Calculated properties

Formula	Symmetry	System	Method	Remark	Result	experimental value
Sc4Ag2ZnGa (11-20)	R-3m	9.5 Å film	PBEsol	-	electronic DOS in a window of about ±0.2 eV centered on the Fermi energy 1.087 states/eV per atom	-
AgCu3Al12	Fmmm	Mn substituting for Cu (next to 4 Ag and 8 Al), 1 in 6	r²SCAN+rVV10	-	electronic DOS in a window of about ±0.4 eV centered on the Fermi energy 0.312 states/eV per atom; spin polarization near the Fermi level -9.63 %; net spin magnetic moment per cell 3.451 Bohr magnetons; highest spin magnetic moment among all atomic sites 3.511 Bohr magnetons	-
GeSe2 (germanium(IV) selenide)	I-42d	substitutional Co on the Ge site, 1 in 10	r²SCAN+rVV10	-	substitution energy 1.4 eV	-
In2Ga13Al9N15P9	P31m	far pair	r²SCAN	-	electronic DOS in a window of about ±0.4 eV centered on the Fermi energy 0.054 states/eV per atom	-
Sn4Cd2Te3S3	Amm2	-	r²SCAN+SOC	doubtful: the cell and its end members may not have kept one structure	mixing enthalpy with respect to I4/mmm Sn2CdS3 and I4/mmm Sn2CdTe3 65.22 meV per atom	-
In3Ga2P2As3	Cm	-	MACE-MPA-0 (machine-learned potential)	-	formation energy from the elements -0.3 eV per atom	-
Cs2ThI6	-	film, in (111) orientation,, about 14 Å thick (on the ordered crystal's own axes)	PBEsol	-	VBM depth below vacuum 5.9 eV	-
α-caesium perrhenate	I41/amd	-	r²SCAN	-	unit-cell edge length a 5.909 Å; c 14.76 Å; density 4.936 g cm⁻³; mean distance to the closest neighbouring atom 1.967 Å; smallest interatomic separation 1.741 Å	CsReO4 (orthorhombic H0_4, Pnma): density = 4.99 g/cm³
RaGaAs (11-20)	P3m1	10.9 Å film	HISS	-	calculated smallest direct gap 0.838 eV	-
NaAlI4 (sodium aluminum iodide)	I-4	(1 0 0) facet, 17.8 Å film	r²SCAN	-	surface energy γ 0.0 J m-2	-
ilmenite-type sodium manganese trichloride (10-11)	-	10.8 Å film	LDA	-	magnetic moment per atom 1.0 μ_B/atom	-
CuAg3Bi2O8	P-1	-	PBEsol+DMFT	-	maximum long-time d-shell magnetic moment in the paramagnetic phase 0.000 Bohr magnetons; highest instantaneous on-site magnetic moment of the d electrons 0.267 Bohr magnetons	-
LiLuPdGe	F-43m	substitutional Zr on the Lu site, 1 in 8	r²SCAN	-	unit-cell edge length a 6.390 Å; average distance from the dopant site to its 8 nearest neighbors 2.731 Å; volume change per atom -0.360 %	-
Ti3Ta2Ru4Co	P4mm	neutral Ti on the Ta site (site 1 of 2), 40-atom cell	HSE12s	-	electronic DOS in a window of about ±0.4 eV centered on the Fermi energy 0.526 states/eV per atom	-
ScRhCoIn (1 1 0)	F-43m	11.0 Å film	MVS	-	WF 4.1 eV	-
HfFePtAl	F-43m	Ga substituting for Al, 1 in 8	PBEsol	-	substitution energy 0.5 eV	-
K2In2IBr5	P1	-	HSE06	-	mixing enthalpy with respect to R3 KInI3 and R3 KInBr3 4.842 meV per atom	-
LaCoPoO6 (11-20)	P312	5.2 Å film	PBEsol	-	surface energy γ 0.7 J m-2	-
Cu3AsS4	P-43m	Li substituting for As, 1 in 8	HSE12s	-	electronic DOS in a window of about ±0.4 eV centered on the Fermi energy 0.331 states/eV per atom	-
V3Cr4	R3m	-	PBEsol	-	electronic DOS in a window of about ±0.2 eV centered on the Fermi energy 0.671 states/eV per atom; isotropic shear modulus μ (Hill approximation) 87.44 GPa; VRH-averaged elastic modulus E 234.5 GPa; C11 349.5 GPa; C12 179.3 GPa; C13 205.9 GPa	-
Zn3S2Se	P3m1	substitutional As on the Se site, 1 in 4	PBEsol	doubtful: the moment doesn't fit the electron count, so bands are partly filled on this k-mesh	net spin magnetic moment per cell 0.556 Bohr magnetons; highest spin magnetic moment among all atomic sites 0.111 Bohr magnetons	-
Ti2Si	P63/mmc	-	PBEsol	-	volume per atom 15 Å³/atom	-
ScTi5Co6	Immm	-	r²SCAN	-	unit-cell edge length a 4.260 Å; length of lattice vector b 6.035 Å; c 12.79 Å; density 6.444 g cm⁻³; mean distance to the closest neighbouring atom 2.561 Å; smallest interatomic separation 2.538 Å	-
VGaO3	P63/mmc	-	HSE06	-	calculated widest gap in the density of states around E_F 2.795 eV; calculated energy of the lowest unoccupied state relative to the highest occupied state 2.795 eV; highest spin magnetic moment among all atomic sites 1.724 Bohr magnetons	-
ordered Ge2.5Si4.5C	Pmm2	neutral Cu in an interstitial position, 32-atom cell, from the pure elements	PET-OMat-S (machine-learned potential)	-	formation enthalpy 1.6 eV	-
Ga5SiP2As3Sb	P1	close pair	HSE06	-	calculated widest gap in the density of states around E_F 0.681 eV; calculated energy of the lowest unoccupied state relative to the highest occupied state 0.000 eV	-
La2SnO	P4/nmm	(001) surface, 9.2 Å film	SOGGA	-	electronic DOS in a window of about ±0.2 eV centered on the Fermi energy 0.248 states/eV per atom	-
YMn3Ga4O12	Im-3	-	r²SCAN	not the ground state	formation energy from the elements -2.3 eV per atom	-
Y4ZnSe3	Pm-3m	substitutional Hg on the Zn site, 1 in 4	HSE06	doubtful: it includes the strain energy of another functional's geometry	substitution energy -0.4 eV	-
CoNi3Si8	Cmmm	-	LAK	-	electronic DOS in a window of about ±0.4 eV centered on the Fermi energy 0.154 states/eV per atom	-
BiGaSe3 (0 0 1)	P21/m	20.0 Å film	r²SCAN	-	electron affinity (EA) 3.8 eV	-
HgZn3Se4	P3m1	(11-20) surface, 8.1 Å film	HSE06	-	electron affinity (EA) 3.9 eV	-